Task: estimate the ωB97M-V//r2SCAN+rVV10 result for the reaction C4H10O3P* + H2O → BuPO3H2 + OH* at a full inhibitor layer of butylphosphonic acid (bound by BuPO3H2 + OH* → PC4H10O3* + H2O; 3.4 per nm²) on native oxide of molybdenum, modeled as amorphous MoO3 with 4.1 OH per nm² (1.46 nm² cell) (remark: r2SCAN+rVV10 missed its lab check on layers' densities and losses; from a constrained structure, not a true saddle; one patch of a glass that a learned potential made).
Answer: barrier height measured from the adsorbed state 1.40 eV and E_TS − E(separated reactants) 0.95 eV